First-principles data

Hartree-Fock run on Ba3Sr3S2Se4 in Cm (remark: doubtful: it includes the strain energy of another functional's geometry) finished: mixing energy relative to Ba₃SSe₂ and Sr₃SSe₂ in the P3̄m1 structure = 23.73 meV/atom